Formula	Space group	Theory	Volume-specific absorption cross-section σ_abs/V of a small sphere in H₂O (400–700 nm) [μm²/μm³]	Volume-specific absorption cross-section σ_abs/V of a small sphere in H₂O (700–1350 nm) [μm²/μm³]
Mo12PtGe3	Pmmm, orthorhombic	r²SCAN	8.7	3.1
Sr2Pd3Al4Si	P-4m2, tetragonal	r²SCAN	27	4.7
Fe2Pt	P63/mmc, hexagonal	r²SCAN	11	4.7
Sc2Mg3Zr2	Cmmm, orthorhombic	r²SCAN	13	3.6
Mg3RhAg2	P4/mmm, tetragonal	r²SCAN	22	3.0
La4Y3Mg	P4/mmm, tetragonal	r²SCAN	18	4.9
SrZnP2	Pnma	r²SCAN	4.9	2.9
Cu2Au6Al	C2/m, monoclinic	r²SCAN	26	1.7